DFT results

MoTiN2 (space group P-3m1) | DFT (LDA) | lowest optical phonon at the zone centre (negative if imaginary): 240.9 cm⁻¹
Al2PtCo (space group P4/mmm) | SevenNet-0 (machine-learned potential) | lowest optical phonon at the zone centre (negative if imaginary): 45.63 cm⁻¹
ZrNBr, ultrathin sheet, strained +1% along both in-plane axes | SevenNet-l3i5+D3(BJ) (machine-learned potential) | lowest optical phonon at the zone centre (negative if imaginary): 39.21 cm⁻¹
AlGaIn4N6 (space group P3m1) | PET-OMAD-S (machine-learned potential) | lowest optical phonon at the zone centre (negative if imaginary): 49.07 cm⁻¹
B1 ScS, (111) biaxial strain, ε∥ = +4.5%, ε⊥ = 0 | DFT-PBE | lowest optical phonon at the zone centre (negative if imaginary): 247.6 cm⁻¹
AlGa2SbAs2 (space group I-4m2) | PET-OMAD-S (machine-learned potential) | lowest optical phonon at the zone centre (negative if imaginary): 60.77 cm⁻¹
ordered In0.5Ga0.5Se (space group R3m) | r2SCAN+D3(BJ) | lowest optical phonon at the zone centre (negative if imaginary): 55.17 cm⁻¹
RuPtO4 (space group Cmmm) | SevenNet-l3i5 (machine-learned potential) | lowest optical phonon at the zone centre (negative if imaginary): 123.9 cm⁻¹
Al2Zn (space group I4/mmm), under 4 GPa | DFT-PBE | lowest optical phonon at the zone centre (negative if imaginary): 115.5 cm⁻¹
Nb2Ta2HfN5 (space group I4mm) | MACE-MPA-0 (machine-learned potential) | lowest optical phonon at the zone centre (negative if imaginary): 60.98 cm⁻¹
InLi (space group P4/mmm) | DFT-PBEsol | lowest optical phonon at the zone centre (negative if imaginary): 296.4 cm⁻¹
SnTaTe4, ultrathin sheet, strained +3% along both in-plane axes | PET-OMAD-S (machine-learned potential) | lowest optical phonon at the zone centre (negative if imaginary): 19.34 cm⁻¹
rock-salt TiN (space group Fm-3m), -3% axial strain in the [001] direction | GFN1-xTB (tight binding) | lowest optical phonon at the zone centre (negative if imaginary): 255.8 cm⁻¹
PbCO4 (space group I41md) | MACE-MPA-0 (machine-learned potential) | lowest optical phonon at the zone centre (negative if imaginary): -80.46 cm⁻¹
TaTiSi (space group Ima2) | MACE-MPA-0 (machine-learned potential) | lowest optical phonon at the zone centre (negative if imaginary): 87.06 cm⁻¹
fluorite-type CoSi2, -1.2% isotropic strain within the (001) plane | DFT-PBE | lowest optical phonon at the zone centre (negative if imaginary): 313.7 cm⁻¹